{"formula": "CHF3 adsorbed on an α-cristobalite SiO2(101) slab carrying 4.9 Si-CH3 per nm²", "case": "coverage 0.61 per nm², intact", "xc": "rev-vdW-DF2//r²SCAN+rVV10", "remark": "not checked against measurements", "adsorption energy, negative when adsorption is favourable [eV]": -0.23}
{"formula": "hexafluoroacetylacetone (enol) adsorbed on bare Co(0001)", "case": "coverage 0.68 per nm², intact", "xc": "rev-vdW-DF2", "remark": "the same calculation in r2SCAN+rVV10 missed its lab check", "adsorption energy, negative when adsorption is favourable [eV]": -1.52}